Simulation summary

NaScO2 [P6_3/mmc] by PET-OMAD-S (machine-learned potential) => single-crystal elastic constant C44 32.97 GPa, Poisson's ratio from the Hill-averaged bulk and shear moduli 0.243, aggregate compressional wave velocity VP 7.307 km/s, aggregate shear-wave velocity VS 4.256 km/s, Debye temperature from elastic constants 618.9 K
Ga2Al5Sb7 [R3m] by SevenNet-l3i5 (machine-learned potential) => single-crystal elastic constant C44 14.90 GPa, Poisson's ratio from the Hill-averaged bulk and shear moduli 0.314, Vickers hardness predicted by an empirical model 2.500 GPa, aggregate compressional wave velocity VP 3.712 km/s, aggregate shear-wave velocity VS 1.932 km/s, Debye temperature from elastic constants 206.9 K